crystal, symmetry, case, theory, remark, highest zone-center phonon frequency [cm-1]
Zn5Se4Te, I-4m2, (100) in-plane biaxial strain of -1%, HSE, without LO-TO splitting, 238